DFT results

r2SCAN gives BaPt2Si2 [Fddd] an ε_2^inter(3 eV) of 5.3 and an ε_2^inter(5 eV) of 6.1.
r2SCAN predicts that Y2Ag3AuAl4 [P-4m2] has an ε_2^inter(0.5 eV) of 54, an ε_2^inter(0.75 eV) of 36, an ε_2^inter(1 eV) of 26, an ε_2^inter(1.25 eV) of 20, an ε_2^inter(1.5 eV) of 17 and an ε_2^inter(2 eV) of 7.3.
r2SCAN predicts that Cu8Se3S3 [R-3m] has an ε_2^inter(0.5 eV) of 51, an ε_2^inter(0.75 eV) of 67, an ε_2^inter(1 eV) of 29, an ε_2^inter(1.25 eV) of 13, an ε_2^inter(1.5 eV) of 2.6 and an ε_2^inter(2 eV) of 1.1.
r2SCAN predicts that Ni4Zn3Al [P4/mmm] has an ε_2^inter(3 eV) of 7.0 and an ε_2^inter(5 eV) of 8.0.
r2SCAN predicts that Th2CoC [Cmcm] has an ε_2^inter(0.5 eV) of 47, an ε_2^inter(0.75 eV) of 43, an ε_2^inter(1 eV) of 37, an ε_2^inter(1.25 eV) of 35, an ε_2^inter(1.5 eV) of 30 and an ε_2^inter(2 eV) of 23.
r2SCAN predicts that TiWP2 [P-3m1] has an ε_2^inter(0.5 eV) of 51, an ε_2^inter(0.75 eV) of 33, an ε_2^inter(1 eV) of 34, an ε_2^inter(1.25 eV) of 32, an ε_2^inter(1.5 eV) of 33 and an ε_2^inter(2 eV) of 22.
r2SCAN predicts that MoGaAl4 [Cmc21] has an ε_2^inter(0.5 eV) of 48, an ε_2^inter(0.75 eV) of 35, an ε_2^inter(1 eV) of 30, an ε_2^inter(1.25 eV) of 30, an ε_2^inter(1.5 eV) of 34 and an ε_2^inter(2 eV) of 26.
r2SCAN predicts that Ta5Cr4Ru [P4/mmm] has an ε_2^inter(3 eV) of 24 and an ε_2^inter(5 eV) of 14.
r2SCAN predicts that FeNi2Zn [Pmmm] has an ε_2^inter(0.5 eV) of 35, an ε_2^inter(0.75 eV) of 22, an ε_2^inter(1 eV) of 18, an ε_2^inter(1.25 eV) of 19, an ε_2^inter(1.5 eV) of 20 and an ε_2^inter(2 eV) of 19.
r2SCAN+rVV10 gives La3GaI3 [I4132] an ε_2^inter(0.5 eV) of 19, an ε_2^inter(0.75 eV) of 9.9, an ε_2^inter(1 eV) of 6.9, an ε_2^inter(1.25 eV) of 6.9, an ε_2^inter(1.5 eV) of 4.8 and an ε_2^inter(2 eV) of 6.6.
r2SCAN predicts that La3Pt4In2Ge2 [P-3m1] has an ε_2^inter(0.5 eV) of 45, an ε_2^inter(0.75 eV) of 50, an ε_2^inter(1 eV) of 50, an ε_2^inter(1.25 eV) of 37, an ε_2^inter(1.5 eV) of 21 and an ε_2^inter(2 eV) of 13.
r2SCAN gives MgRhZn2 [I4/mmm] an ε_2^inter(0.5 eV) of 20, an ε_2^inter(0.75 eV) of 23, an ε_2^inter(1 eV) of 22, an ε_2^inter(1.25 eV) of 15, an ε_2^inter(1.5 eV) of 15 and an ε_2^inter(2 eV) of 11.
r2SCAN gives VCo8 [I4/mmm] an ε_2^inter(0.5 eV) of 77, an ε_2^inter(0.75 eV) of 64, an ε_2^inter(1 eV) of 51, an ε_2^inter(1.25 eV) of 45, an ε_2^inter(1.5 eV) of 39 and an ε_2^inter(2 eV) of 25.
r2SCAN gives Ni2RhPdSi2 [P4mm] an ε_2^inter(0.5 eV) of 10, an ε_2^inter(0.75 eV) of 14, an ε_2^inter(1 eV) of 18, an ε_2^inter(1.25 eV) of 16, an ε_2^inter(1.5 eV) of 21 and an ε_2^inter(2 eV) of 22.
r2SCAN gives Sc5SbSe5 [C2/m] an ε_2^inter(3 eV) of 8.5 and an ε_2^inter(5 eV) of 7.2.
r2SCAN predicts that Mo2RuB2 [Pnnm] has an ε_2^inter(0.5 eV) of 98, an ε_2^inter(0.75 eV) of 71, an ε_2^inter(1 eV) of 57, an ε_2^inter(1.25 eV) of 43, an ε_2^inter(1.5 eV) of 37 and an ε_2^inter(2 eV) of 33.
r2SCAN predicts that LaNi9Si4 [I4/mcm] has an ε_2^inter(0.5 eV) of 118, an ε_2^inter(0.75 eV) of 69, an ε_2^inter(1 eV) of 33, an ε_2^inter(1.25 eV) of 20, an ε_2^inter(1.5 eV) of 14 and an ε_2^inter(2 eV) of 14.
r2SCAN predicts that ScNi2Rh [P4/mmm] has an ε_2^inter(3 eV) of 22 and an ε_2^inter(5 eV) of 9.2.
r2SCAN predicts that Cu4Sn2S5 [R-3m] has an ε_2^inter(3 eV) of 16 and an ε_2^inter(5 eV) of 8.8.
r2SCAN predicts that Y2MoRu5B2 [P4/mbm] has an ε_2^inter(3 eV) of 23 and an ε_2^inter(5 eV) of 11.
r2SCAN gives Hf2Rh6B [Fm-3m] an ε_2^inter(0.5 eV) of 36, an ε_2^inter(0.75 eV) of 38, an ε_2^inter(1 eV) of 31, an ε_2^inter(1.25 eV) of 17, an ε_2^inter(1.5 eV) of 13 and an ε_2^inter(2 eV) of 20.
r2SCAN predicts that Yb2Pd3AuSi4 [P-4m2] has an ε_2^inter(0.5 eV) of 77, an ε_2^inter(0.75 eV) of 55, an ε_2^inter(1 eV) of 31, an ε_2^inter(1.25 eV) of 23, an ε_2^inter(1.5 eV) of 18 and an ε_2^inter(2 eV) of 11.
r2SCAN predicts that Y2Ru2Ir3B4 [Fmmm] has an ε_2^inter(3 eV) of 13 and an ε_2^inter(5 eV) of 8.8.
r2SCAN predicts that Li3Cu4F12 [Im-3] has an ε_2^inter(0.5 eV) of 7.5, an ε_2^inter(0.75 eV) of 7.0, an ε_2^inter(1 eV) of 1.2, an ε_2^inter(1.25 eV) of 0.07, an ε_2^inter(1.5 eV) of 0.01 and an ε_2^inter(2 eV) of 0.21.
r2SCAN predicts that TiPt6Sb [P4/mmm] has an ε_2^inter(0.5 eV) of 39, an ε_2^inter(0.75 eV) of 29, an ε_2^inter(1 eV) of 31, an ε_2^inter(1.25 eV) of 31, an ε_2^inter(1.5 eV) of 34 and an ε_2^inter(2 eV) of 33.
r2SCAN predicts that Li2PdPb2 [Fddd] has an ε_2^inter(0.5 eV) of 62, an ε_2^inter(0.75 eV) of 30, an ε_2^inter(1 eV) of 27, an ε_2^inter(1.25 eV) of 21, an ε_2^inter(1.5 eV) of 11 and an ε_2^inter(2 eV) of 7.8.
r2SCAN gives BaPdAuGaSn [P4/nmm] an ε_2^inter(0.5 eV) of 36, an ε_2^inter(0.75 eV) of 30, an ε_2^inter(1 eV) of 44, an ε_2^inter(1.25 eV) of 40, an ε_2^inter(1.5 eV) of 21 and an ε_2^inter(2 eV) of 14.
r2SCAN predicts that Ru5Pt4 [I4/mmm] has an ε_2^inter(0.5 eV) of 302, an ε_2^inter(0.75 eV) of 145, an ε_2^inter(1 eV) of 108, an ε_2^inter(1.25 eV) of 78, an ε_2^inter(1.5 eV) of 60 and an ε_2^inter(2 eV) of 36.
r2SCAN gives TmCo2Si2 [I4/mmm] an ε_2^inter(3 eV) of 13 and an ε_2^inter(5 eV) of 7.0.
r2SCAN predicts that CaCu2GaAl [Imm2] has an ε_2^inter(0.5 eV) of 45, an ε_2^inter(0.75 eV) of 29, an ε_2^inter(1 eV) of 16, an ε_2^inter(1.25 eV) of 15, an ε_2^inter(1.5 eV) of 22 and an ε_2^inter(2 eV) of 8.8.
r2SCAN gives Sc4MgRu3 [P4/mmm] an ε_2^inter(3 eV) of 14 and an ε_2^inter(5 eV) of 10.
r2SCAN gives Pt8Ge2B [C2/m] an ε_2^inter(0.5 eV) of 84, an ε_2^inter(0.75 eV) of 63, an ε_2^inter(1 eV) of 53, an ε_2^inter(1.25 eV) of 36, an ε_2^inter(1.5 eV) of 29 and an ε_2^inter(2 eV) of 21.